First-principles data

We ran r2SCAN on a neutral missing indium atom (v_In) (site 1 of 5) in In5AlN5As [P1] (24-atom cell) and found that its largest shift of a host atom is 0.626 Å.
When Ti2Ni2Zn3 [R-3m] is calculated with HSE06 (remark: doubtful: it includes the strain energy of another functional's geometry), the energy of formation is -0.3 eV per atom.
When Cd substituting for Ga (site 5 of 6) in Ga6AlP5As2 [P1] (1 in 12) is calculated with r2SCAN, the calculated widest gap near the Fermi level is 1.630 eV and the calculated gap between filled and empty levels is 0.000 eV.
We ran HSE06 on the (010) Sc3FeC4 surface [Immm] (10.8 Å film) and found that its density of states within about 0.2 eV of the Fermi level is 0.222 states/eV per atom, its spin polarisation near the Fermi level is -0.88 % and its largest spin moment on one atom is 3.051 μB.
When the (100) NpOSe surface [P4/nmm] (9.5 Å film) is calculated with PBEsol+U, the electron affinity is 4.8 eV.
When HfVSe3Te [Cm] is calculated with HSE06+D3(BJ), the net moment is 0.2 μB per atom.
When a neutral Ga-on-In antisite (site 1 of 4) in In4Ga4Se7Te [Pm] (32-atom cell, from the pure elements) is calculated with r2SCAN+D3(BJ), the defect formation energy is -0.1 eV.
When a neutral missing arsenic atom (v_As) (next to 6 Nb) in TaNb7As2P6 [Cm] (32-atom cell) is calculated with r2SCAN+SOC, the density of states within about 0.4 eV of the Fermi level is 0.337 states/eV per atom.
We ran HISS on a neutral missing tin atom (v_Sn) in Sr2SnGe2 [P4/mbm] (30-atom cell) and found that its density of states within about 0.4 eV of the Fermi level is 0.398 states/eV per atom.
We ran PET-MAD-S 1.6 (machine-learned potential) on Ca2LaZn3 [P4/mmm] and found that its elastic constant C44 is 27.49 GPa, its Poisson's ratio (Hill average) is 0.259, its longitudinal speed of sound in a polycrystal is 3.813 km/s, its transverse speed of sound in a polycrystal is 2.175 km/s and its elastic Debye temperature is 245.9 K.
When neutral antisite titanium on the vanadium sublattice (Ti_V) (site 4 of 4) in Ti2V8GeSi5 [P1] (32-atom cell, from the pure elements) is calculated with LDA (remark: doubtful: it includes the strain energy of another functional's geometry), the defect formation energy is -0.5 eV.
When Nb2Pd [Fmmm] is calculated with PBEsol, the density of states within about 0.2 eV of the Fermi level is 0.712 states/eV per atom and the mean Fermi velocity is 5.101 10⁵ m/s.